First-principles data

| Formula | Symmetry | System | Functional | Remark | Result |
|---|---|---|---|---|---|
| the reaction Ta(HBr)(NH)Br* → Ta(NH)Br* + HBr* on N-terminated ε-TaN(10-11) | - | - | RPBE//rev-vdW-DF2 | the saddle is mainly another motion than the bond's breaking; further bonds break past the saddle | E_a from the adsorbed reactant 0.58 eV |
| amorphous form of InGaZnO4 | - | O atom (bonded to 1 In, 1 Ga and 2 Zn; 3.26 Å from the defect) at an O vacancy holding one H (charge +1; as H on metal; the missing O was bonded to 2 In, 1 Ga and 1 Zn; nearest metals Ga at 2.0 Å, In at 2.3 Å, Zn at 2.3 Å, In at 2.4 Å and Zn at 3.3 Å) | DFT (r2SCAN) | not checked against measurements; a learned potential made the glass; without the cell's charged background, about 0.2 eV higher per unit of positive charge; with the core hole its sign may differ | initial-state O 1s core-level binding energy shift relative to the O average in the defect-free film 0.98 eV; initial-state chemical shift of the O 1s XPS binding energy from the same atom's defect-free value 0.34 eV |
| Cu | Fm-3m | cleavage through a sheet of Ga on Cu sites in the (111) plane, 4.52 Ga per nm² or 1 per 4 primitive cells of the plane, neutral cell, cut between atomic planes 2.06 Å apart | PBEsol on rescaled r²SCAN geometries | the same calculation in r2SCAN missed its lab check | change in relaxed work of separation per Ga atom (bulk-to-surface segregation energy, negative if embrittling) -0.53 eV; relative change in relaxed W_sep vs. the pure crystal -11.8 % |
| amorphous indium gallium zinc oxide with an atomic ratio of In:Ga:Zn = 5:1:6 | - | O atom (bonded to 2 In and 1 Zn at 1.95 to 2.14 Å), quenched sample no. 2, free of defects | HSE06 on r²SCAN geometries | such values missed their lab check; a learned potential made the glass | ¹⁷O C_Q 5.03 MHz |
| MeCHO adsorbed on α-cristobalite SiO2(101) with 2.4 OSiMe3 and 2.4 OH per nm² | - | coverage 0.61 per nm², reacted: C3H7O (with CH3 from the surface, on Si) | ωB97M-V//r²SCAN+rVV10 | not checked against measurements; one of several forms of this termination; other products may be lower | energy of reactive adsorption from the gas phase, negative for exothermic adsorption -1.96 eV |
| bare w-ZnO(10-10) | - | C atom (in C2H6N; bonded to 3 H and N; one of 4 alike) of the adsorbed product of the step Hf(NMe2)3* → Hf(NMe2)2* + NMe2* (earlier: Hf(NMe2)4 dissociates at its bond to NMe2), adsorbed at a surface density of 0.75 × 10¹⁴ per cm² | r²SCAN on r²SCAN+rVV10 geometries | the product may have lower forms | atoms-in-molecules (AIM) charge on C in the ground state 0.30 e; Bader atomic charge q(C) in the core-hole final state, hole charge counted -0.76 e; ΔN_Bader of the adsorbate (core-hole state minus ground state, overestimates charge transfer) 0.18; range of initial-state C 1s core-level shifts among like atoms (max − min) 0.24 eV |
| N on O's site in a stack of monoclinic ZrO2(010) between TiN(001) electrodes with 5.5 more O per nm² | - | d = 0.7 Å from the electrode's outermost plane, interface 1, 1 Ti + 2 Zr coordination, 9.2×10¹³ cm^-2 | DFT (r2SCAN) | one site in one model; the defect moves or rebonds away from this site; includes another atom's leaving its site; includes a wider rearrangement of the stack; only its sign was checked against measurements | ΔSBH for electrons (positive = increase in effective work function) 0.03 eV |
| amorphous HfO2 with 6.7 OH per nm² | - | reaction O-H* + ZrCp(NMe2)3 → O-Zr(C5H5)(NMe2)2* + HNMe2 (first ligand exchange), 1.19 nm² cell | r²SCAN+rVV10 | not checked against measurements; one patch of a glass that a learned potential made; other bonds change too | energy of reaction between isolated reactants and isolated products -1.48 eV; reaction energy ΔE, separated reactants → adsorbed products (before desorption) -2.11 eV; E_des (product) 0.63 eV |
| gaseous CClI2 | - | name: chlorodiiodomethyl radical | r²SCAN-D4//ωB97X-D3(BJ) | not checked against measurements | ionization energy without geometry relaxation 7.68 eV; EA_v 0.93 eV; adiabatic electron affinity EA_ad 2.28 eV; vertical detachment energy (VDE) of the anion 3.01 eV |
| a-In-Ga-Zn-O with an In:Ga:Zn atomic ratio of 3:2:1 | - | - | DFT (r2SCAN) | a learned potential made the glass; not checked against measurements | average conduction-band electron effective mass 0.224 m0 |
| rhombohedral TiBaO3 | - | B on the Ti site (B_Ti), using elemental reference phases for the atomic chemical potentials | r²SCAN with HSE06 band edges | not checked against measurements | defect formation energy at mid-gap 4.63 eV; most stable charge state with the Fermi level at midgap -1 e |
| c-In2O3 | - | Fe on the In site (Fe_In), ground-state structure at each charge state q | DD-r²SCAN | the supercell may bias an open shell's anisotropy; not checked against measurements | P_min (q = +2, E_F at VBM), lowest principal value of the elastic dipole tensor P_ij (P > 0 for expansion) -11.7 eV; middle principal elastic dipole moment at charge +2, Fermi level at VBM (sign convention: positive expands the crystal) -11.7 eV; most positive principal value of the elastic dipole tensor for charge state +2, Fermi level pinned at the VBM (positive for an expansive defect) -5.7 eV |